{"formula": "SrCaTi2O6", "sg": "P4/mmm", "xc": "DFT-PBE", "electron effective mass m* [m0]": 0.57}
{"formula": "rhombohedral scandium orthoaluminate (ScAlO3)", "sg": "R3c, no. 161", "xc": "SCAN", "directionally averaged hole effective mass (harmonic mean) [m0]": 1.106}
{"formula": "tetragonal Na2TaNbO6", "sg": "P4/mmm, no. 123", "xc": "MACE-MPA-0 (machine-learned potential)", "remark": "without LO-TO splitting", "highest optical phonon frequency at Γ [cm⁻¹]": 883}
{"formula": "hexagonal WMoP2I2", "sg": "P-6m2, no. 187", "xc": "WC", "density of states within about 0.2 eV of the Fermi energy [states/eV per atom]": 0.644}